Computed values

We ran r²SCAN+rVV10 on triclinic CsLi2TlTiO4 (P1) and found that its volume is 16.3 Å³ per atom.
We ran r²SCAN+rVV10 on triclinic BeHPO4·H2O (P1) and found that its volume is 9.1 Å³ per atom.
We ran r²SCAN+D4 on orthorhombic Hf2Te11 (Amm2) and found that its volume is 35.4 Å³ per atom.
We ran DFT-r2SCAN on cubic Hf4Ir7Ge6 (Im-3m) and found that its volume is 15.9 Å³ per atom.
When monoclinic Ca11ZrC24 (C2/m) is calculated with r²SCANh, the volume is 15.7 Å³ per atom.
When HfNTe (C2/m) is calculated with DFT-r2SCAN, the volume is 20.9 Å³ per atom.
When orthorhombic K2TiAs2 (Ibam) is calculated with r²SCAN+rVV10, the volume is 30.7 Å³ per atom.
We ran DFT-r2SCAN on triclinic La2B4O9 (P-1) and found that its volume is 10.3 Å³ per atom.
We ran DFT-r2SCAN on tetragonal Ba8Hf6O19 (P4/nmm) and found that its volume is 16.3 Å³ per atom.
We ran DFT-r2SCAN on tetragonal PdZn3 (I4/mmm) and found that its volume is 13.9 Å³ per atom.
When orthorhombic CaAgAsO4 (Cmcm) is calculated with DFT-r2SCAN, the volume is 13.9 Å³ per atom.
We ran DFT-r2SCAN on monoclinic Y2HfN3 (C2/m) and found that its volume is 13.4 Å³ per atom.